First-principles data

monoclinic HfO2 (P21/c), Si on Hf's site next to W on Hf's site, net spin 1 μB at charge +1 and 2 μB at charge 0, in a metastable form at charge 0 / HISS (remark: the host also self-traps holes; such values missed their lab check) / vertical emission energy if radiative (hole capture at charge 0): 3.39 eV / vertical photoionization energy (hole release from charge +1): 5.53 eV